rSCAN gives InGa2P2As in I-4m2 (at 3 GPa) a theoretical band gap E$_g$ of 1.4 eV. WC predicts that TiPd7 in Fm-3m has a theoretical band gap E$_g$ of 0.0 eV. HSE06 predicts that In2Al2PSb3 in P3m1 has a theoretical band gap E$_g$ of 0.0 eV. GW (G0W0 from PBE) predicts that ScAlN$_2$ in P-4m2 has a theoretical band gap E$_g$ of 3.1 eV. LDA gives La2Au in R-3m (on the lattice of La2Rh) a theoretical band gap E$_g$ of 0.0 eV. GAM gives NaGaH$_4$ (sodium gallium hydride) in Cmcm a theoretical band gap E$_g$ of 4.8 eV. r2SCAN gives Mg$_2$ScNbO$_6$ in C2/m a theoretical band gap E$_g$ of 3.1 eV. HSEsol predicts that Mg$_2$AuAg in Fm-3m has a theoretical band gap E$_g$ of 0.0 eV.